{"formula": "InSiTe₃", "sg": "P3̄1m", "case": "at a temperature of 600 K", "xc": "r²SCAN+rVV10", "median heat-carrier speed in the most thermally conductive direction [km/s]": 1.6, "median relaxation time τ of the heat carriers in the direction of maximum thermal conductivity [ps]": 7.6}
{"formula": "Sb(TeO₃)Cl", "sg": "Pnma", "xc": "HSE06", "electronic dielectric constant": 4.26, "index of refraction": 2.06, "linear birefringence": 0.182, "optical reflectivity at photon energies below E_g": 0.121, "α_e [Å³ per formula unit]": 13.5}
{"formula": "bismuth tungsten oxide", "sg": "Pca2₁", "xc": "r²SCAN", "frequency of the strongest IR mode [cm⁻¹]": 700, "intensity of the strongest IR band [km/mol]": 1458, "total infrared intensity [km/mol]": 12630, "ω_LO,max [cm⁻¹]": 985}
{"formula": "lithium orthoantimonate", "sg": "P2/c", "xc": "HSE06", "electronic dielectric constant": 3.21, "index of refraction": 1.79, "linear birefringence": 0.106, "optical reflectivity at photon energies below E_g": 0.080, "α_e [Å³ per formula unit]": 7.62}